| Formula | Space group | Case | Theory | Remark | Result |
|---|---|---|---|---|---|
| monoclinic ZrO₂ | - | N_{O}–Ti_{Zr}, charge 0, spin 1/2, on the O site with 3 Zr at a mean 2.09 Å, about C1 symmetry, nucleus: Zr with 6 O at 2.05 to 2.25 Å and 1 N at 2.18 Å, 2.18 Å from the atom with the most spin | HSE06 | not checked against measurements; this charge is never the stable one | quadrupole coupling eQVzz/h of ⁹¹Zr -26.6 MHz; field-gradient asymmetry η 0.36 |
| HfZrO₄ | Pc | Ti_{Hf}–Y_{Hf}, polar orthorhombic phase, Hf and Zr in alternate (001) planes, charge 0, spin 1/2, about C1 symmetry, nucleus: Zr with 7 O at 2.03 to 2.25 Å, 3.18 Å from the atom with the most spin | PBEsol on HSE06 geometries | not checked against measurements; a lower, rearranged state exists | quadrupole coupling eQVzz/h of ⁹¹Zr -31.1 MHz |